First-principles data

Formula	Case	Functional	Remark	Isotropic ²⁹Si hyperfine coupling a [MHz]	Axial ²⁹Si hyperfine coupling b (A∥ = a + 2b) [MHz]
c-Si	substitutional tin impurity next to a hydrogen interstitial (Sn_Si–H_i), charge 0, spin 1/2, about C3v symmetry, nucleus: Si with 4 Si at 2.34 to 2.37 Å and 1 H at 2.49 Å, 5.85 Å from the atom with the most spin, mean of 3 alike	HSE	this charge is never the stable one; sensitive to the k-mesh; the isotropic part lacks core polarization	-1.01	-2.97